Task: estimate the PET-MAD-S 1.6 (machine-learned potential) result for Zr2PdAs3 (space group P-4m2).
Answer: modulus of rigidity (Hill average) 33.99 GPa, modulus of elasticity (Hill average) 92.61 GPa, C11 169.8 GPa, C12 101.7 GPa, C13 76.84 GPa and C33 162.7 GPa

Task: estimate the PET-OMAD-S (machine-learned potential) result for HfScZn2 (space group Fm-3m).
Answer: modulus of rigidity (Hill average) 45.38 GPa, modulus of elasticity (Hill average) 117.7 GPa, C11 125.2 GPa, C12 81.90 GPa, C44 74.15 GPa and ν_VRH 0.296

Task: estimate the PET-OMat-S (machine-learned potential) result for CaAl2S4 (space group I422).
Answer: modulus of rigidity (Hill average) 21.50 GPa, modulus of elasticity (Hill average) 54.60 GPa, C11 50.62 GPa, C12 32.93 GPa, C13 17.85 GPa and C33 134.3 GPa

Task: estimate the PBEsol result for BaIn2O4 (space group Fd-3m).
Answer: modulus of rigidity (Hill average) 24.16 GPa, modulus of elasticity (Hill average) 67.82 GPa, C11 131.5 GPa, C12 110.4 GPa and C44 41.68 GPa

Task: estimate the r2SCAN+rVV10 result for ordered SnWS1.5Se2.5 (space group Pm).
Answer: modulus of rigidity (Hill average) 23.96 GPa, modulus of elasticity (Hill average) 59.36 GPa, highest zone-center phonon frequency of the computed cell 324.2 cm-1 and ν_VRH 0.239

Task: estimate the PET-MAD-S 1.6 (machine-learned potential) result for Al5AsSb4 (space group I-4m2).
Answer: modulus of rigidity (Hill average) 29.79 GPa, modulus of elasticity (Hill average) 75.39 GPa, C11 97.38 GPa, C12 21.77 GPa, C13 40.58 GPa and C33 81.58 GPa

Task: estimate the MACE-MPA-0 (machine-learned potential) result for NaAgCdSnS4 (space group I-4).
Answer: modulus of rigidity (Hill average) 11.67 GPa, modulus of elasticity (Hill average) 31.91 GPa, C11 45.81 GPa, C12 37.69 GPa, C13 34.61 GPa and C33 56.25 GPa

Task: estimate the PBEsol result for YZn2SbO6 (space group R3).
Answer: modulus of rigidity (Hill average) 62.07 GPa, modulus of elasticity (Hill average) 162.8 GPa, C11 262.8 GPa, C12 129.1 GPa and C13 91.19 GPa

Task: estimate the MACE-MPA-0 (machine-learned potential) result for BiGeTe2 (space group R-3m).
Answer: modulus of rigidity (Hill average) 18.88 GPa, modulus of elasticity (Hill average) 49.54 GPa, C11 67.24 GPa, C12 20.03 GPa, C13 40.49 GPa and C33 63.17 GPa

Q: What does MACE-MPA-0 (machine-learned potential) give for Ti4ZnInO2 (space group P-6m2)?
A: The modulus of rigidity (Hill average) is 52.92 GPa, the modulus of elasticity (Hill average) is 141.2 GPa, the C11 is 183.2 GPa, the C12 is 91.16 GPa, the C13 is 133.3 GPa and the C33 is 243.9 GPa.

Q: What does MACE-MPA-0 (machine-learned potential) give for Ni9Cu2Ag (space group C2/m)?
A: The modulus of rigidity (Hill average) is 73.77 GPa, the modulus of elasticity (Hill average) is 194.9 GPa, the highest zone-center phonon frequency of the computed cell is 274.0 cm-1, the E_mix (ref. Ni3Cu and Ni3Ag, both R-3m) is 4.293 meV atom⁻¹, the ν_VRH is 0.321 and the longitudinal acoustic velocity (polycrystalline average) is 5.569 km s⁻¹.

Q: What does EAM (force field) give for Co2PdPtNi8 (space group C2/m)?
A: The modulus of rigidity (Hill average) is 70.02 GPa, the modulus of elasticity (Hill average) is 186.8 GPa, the highest zone-center phonon frequency of the computed cell is 305.6 cm-1, the E_mix (ref. CoPdNi4 and CoPtNi4, both Cmmm) is 4.328 meV atom⁻¹, the ν_VRH is 0.334 and the longitudinal acoustic velocity (polycrystalline average) is 5.117 km s⁻¹.

Task: estimate the rVV10 result for Zr2SnS3Se3 (space group P3m1).
Answer: modulus of rigidity (Hill average) 21.92 GPa, modulus of elasticity (Hill average) 54.80 GPa, C11 111.4 GPa, C12 28.18 GPa and C13 13.37 GPa

Task: estimate the MACE-MPA-0 (machine-learned potential) result for Y3SbBi2 (space group P-3m1).
Answer: modulus of rigidity (Hill average) 31.34 GPa, modulus of elasticity (Hill average) 78.65 GPa, C11 92.94 GPa, C12 28.95 GPa, C13 39.05 GPa and C33 81.50 GPa

Q: What does MACE-MPA-0 (machine-learned potential) give for KAgZn3O4 (space group Cm)?
A: The modulus of rigidity (Hill average) is 23.00 GPa, the modulus of elasticity (Hill average) is 62.48 GPa, the ν_VRH is 0.358, the longitudinal acoustic velocity (polycrystalline average) is 4.455 km s⁻¹, the aggregate shear-wave velocity V_S is 2.093 km s⁻¹ and the Debye temperature (elastic) is 288.9 K.

Task: estimate the PET-OMat-S (machine-learned potential) result for Na4ZnP2 (space group R-3m).
Answer: modulus of rigidity (Hill average) 12.98 GPa, modulus of elasticity (Hill average) 32.95 GPa, C11 48.00 GPa, C12 10.84 GPa, C13 8.43 GPa and C33 64.28 GPa

Q: What does rigid-ion Morse (force field) give for ordered Ba0.5Sr0.5Zn2O3 (space group C2/m)?
A: The modulus of rigidity (Hill average) is 55.88 GPa, the modulus of elasticity (Hill average) is 145.3 GPa, the highest zone-center phonon frequency of the computed cell is 693.0 cm-1, the E_mix (ref. SrZn2O3 and BaZn2O3, both Immm) is 10.97 meV atom⁻¹, the ν_VRH is 0.300 and the longitudinal acoustic velocity (polycrystalline average) is 5.519 km s⁻¹.

Q: What does MACE-MPA-0 (machine-learned potential) give for Sr4CdO5 (space group I4/mmm)?
A: The modulus of rigidity (Hill average) is 56.08 GPa, the modulus of elasticity (Hill average) is 138.8 GPa, the C11 is 154.6 GPa, the C12 is 52.53 GPa, the C13 is 51.83 GPa and the C33 is 171.5 GPa.

Task: estimate the PET-OMat-S (machine-learned potential) result for KNaCd2BiAs (space group Imm2).
Answer: modulus of rigidity (Hill average) 7.87 GPa, modulus of elasticity (Hill average) 20.54 GPa, highest zone-center phonon frequency of the computed cell 154.9 cm-1, E_mix (ref. KNaCd2Bi2 and KNaCd2As2, both P4mm) 16.86 meV atom⁻¹, ν_VRH 0.304 and longitudinal acoustic velocity (polycrystalline average) 2.329 km s⁻¹

Task: estimate the PET-MAD-S 1.6 (machine-learned potential) result for PbWO3 (space group Pm-3m).
Answer: modulus of rigidity (Hill average) 58.13 GPa, modulus of elasticity (Hill average) 159.4 GPa, C11 329.9 GPa, C12 143.2 GPa, C44 41.91 GPa and ν_VRH 0.371

Task: estimate the MACE-MPA-0 (machine-learned potential) result for V3W5 (space group P4/mmm).
Answer: modulus of rigidity (Hill average) 97.85 GPa, modulus of elasticity (Hill average) 265.5 GPa, C11 484.7 GPa, C12 207.1 GPa, C13 222.5 GPa and C33 503.1 GPa

Task: estimate the PET-OMat-S (machine-learned potential) result for FeGaPb (space group F-43m) (remark: not the ground state).
Answer: modulus of rigidity (Hill average) 5.30 GPa, modulus of elasticity (Hill average) 15.43 GPa, C11 66.04 GPa, C12 55.06 GPa, C44 5.18 GPa and ν_VRH 0.456

Task: estimate the PET-OMat-S (machine-learned potential) result for BeCd2HgTe4 (space group I-42m).
Answer: modulus of rigidity (Hill average) 17.13 GPa, modulus of elasticity (Hill average) 44.79 GPa, C11 53.11 GPa, C12 31.00 GPa, C13 31.76 GPa and C33 53.71 GPa

Task: estimate the MACE-MPA-0 (machine-learned potential) result for ordered Ta0.5Nb0.5W2 (space group Cmm2).
Answer: modulus of rigidity (Hill average) 103.8 GPa, modulus of elasticity (Hill average) 278.6 GPa, ν_VRH 0.342, longitudinal acoustic velocity (polycrystalline average) 5.090 km s⁻¹, aggregate shear-wave velocity V_S 2.496 km s⁻¹ and Debye temperature (elastic) 326.1 K

Q: What does PET-OMAD-S (machine-learned potential) give for ordered NaMg0.5Cd0.5As (space group P-4m2)?
A: The modulus of rigidity (Hill average) is 18.83 GPa, the modulus of elasticity (Hill average) is 47.81 GPa, the C11 is 75.30 GPa, the C12 is 11.44 GPa, the C13 is 18.92 GPa and the C33 is 62.30 GPa.

Task: estimate the SevenNet-l3i5 (machine-learned potential) result for MnCo3 (space group R-3m).
Answer: modulus of rigidity (Hill average) 105.8 GPa, modulus of elasticity (Hill average) 289.7 GPa, C11 596.6 GPa, C12 356.9 GPa, C13 204.1 GPa and C33 615.0 GPa

Task: estimate the PET-OMAD-S (machine-learned potential) result for AgPdO2 (space group Pmmm).
Answer: modulus of rigidity (Hill average) 14.10 GPa, modulus of elasticity (Hill average) 40.80 GPa, ν_VRH 0.447, longitudinal acoustic velocity (polycrystalline average) 4.399 km s⁻¹, aggregate shear-wave velocity V_S 1.360 km s⁻¹ and Debye temperature (elastic) 194.1 K

Task: estimate the PBEsol result for SnSbO2I (space group I4mm).
Answer: modulus of rigidity (Hill average) 28.68 GPa, modulus of elasticity (Hill average) 72.38 GPa, C11 112.7 GPa, C12 65.75 GPa and C13 31.17 GPa

Q: What does EAM (force field) give for PtAg3 (space group C2/m)?
A: The modulus of rigidity (Hill average) is 43.68 GPa, the modulus of elasticity (Hill average) is 118.6 GPa, the ν_VRH is 0.358, the longitudinal acoustic velocity (polycrystalline average) is 3.820 km s⁻¹, the aggregate shear-wave velocity V_S is 1.796 km s⁻¹ and the Debye temperature (elastic) is 239.3 K.

Q: What does PET-MAD-S 1.6 (machine-learned potential) give for Mo4InGeC2 (space group P-6m2)?
A: The modulus of rigidity (Hill average) is 83.25 GPa, the modulus of elasticity (Hill average) is 215.6 GPa, the C11 is 293.0 GPa, the C12 is 132.8 GPa, the C13 is 124.7 GPa and the C33 is 237.7 GPa.

Q: What does MACE-MPA-0 (machine-learned potential) give for ordered ZnS0.25Se0.5Te0.25 (space group Pmm2)?
A: The modulus of rigidity (Hill average) is 23.36 GPa, the modulus of elasticity (Hill average) is 61.17 GPa, the ν_VRH is 0.309, the longitudinal acoustic velocity (polycrystalline average) is 4.133 km s⁻¹, the aggregate shear-wave velocity V_S is 2.172 km s⁻¹ and the Debye temperature (elastic) is 249.8 K.

Task: estimate the PBEsol result for Sr2Bi2O7 (space group Imma).
Answer: modulus of rigidity (Hill average) 60.80 GPa, modulus of elasticity (Hill average) 154.6 GPa, ν_VRH 0.271, longitudinal acoustic velocity (polycrystalline average) 5.236 km s⁻¹ and aggregate shear-wave velocity V_S 2.934 km s⁻¹